r²SCAN+rVV10 gives a (0001) slab of Al$_{0.67}$Sc$_{0.33}$N in the wurtzite structure between the SrO faces of shorted SrNbO$_{3}$(001) electrodes (8 cation planes thick, ordered alloy with zigzag chains of the rarer cation, cubic perovskite SrNbO3 strained to fit the film, abrupt single-domain model, planes counted from the interface that the polarization points away from) (remark: not checked against measurements; an electrode reconstructed) a N(E$_{F}$) in cation plane 1 of 0.00013 per eV per cation, a N(E$_{F}$) in cation plane 2 of 7.5e-05 per eV per cation, a N(E$_{F}$) in cation plane 3 of 0.00038 per eV per cation, a N(E$_{F}$) in cation plane 4 of 0.0028 per eV per cation, a N(E$_{F}$) in cation plane 5 of 0.017 per eV per cation and a N(E$_{F}$) in cation plane 6 of 0.063 per eV per cation.
rev-vdW-DF2 predicts that GaCl$_{3}$ on clean Ru(0001) (molecularly adsorbed at 0.99 per nm²) (remark: at best metastable, as a reacted form is lower in r2SCAN+rVV10) has a d$_{min}$(Ga_ads-Ru_surf) of 2.56 Å.